Calculations on the (100) surface of TaNb6Mo2 in C2/m (9.7 Å film) with r2SCAN+SOC (remark: doubtful: it includes the strain energy of another functional's geometry) yield a surface energy γ of 2.9 J/m^2.

With r2SCAN+D3(BJ)-ATM, we obtain for an iridium-on-germanium substitution in wurtzite-stannite Cu2ZnGeS4 (1 in 4) a net spin magnetic moment per cell of 0.926 μB and a highest spin magnetic moment among all atomic sites of 0.342 μB.